Computed values

| crystal | symmetry | system | theory | remark | result |
|---|---|---|---|---|---|
| PbSn2Te3(100) surface | No. 71 | 9.0-Å-thick slab | HSEsol+SOC | doubtful: it includes the strain energy of another functional's geometry | surface energy 0.27 J/m² |
| SrSnS2(100) surface | No. 11 | 4.2-Å-thick slab | hybrid DFT (HSE06) | - | surface energy 0.40 J/m² |
| Ni2Si(100) surface | No. 129 | 5.1-Å-thick slab | DFT (r2SCAN) | - | mean distance to the nearest neighbour 2.229 Å; distance between the film's outermost nuclei 3.475 Å; shortest distance between two atoms 2.198 Å |
| Pt9AlSn2 | No. 123 | neutral missing Pt atom (site 3 of 4), 24-atom supercell | rev-vdW-DF2 | - | density of states within about 0.4 eV of the Fermi level 0.439 states/eV per atom |
| MoAl5 | No. 182 | - | HISS | - | density of states within about 0.4 eV of the Fermi level 0.146 states/eV per atom |
| Ge7S2Te5 | No. 8 | neutral S antisite on the Te site (site 1 of 5), vs. pure elements, 56 atoms/cell | DFT (r2SCAN) | - | defect formation energy -0.20 eV |
| SrCaSCl2 | No. 10 | - | vdW-DF2 | - | energy of formation -2.63 eV per atom |
| beta-PdCu | - | substitutional Si impurity at the Cu site, 25% Si-doped | DFT (r2SCAN) | - | density of states within about 0.4 eV of the Fermi level 0.367 states/eV per atom |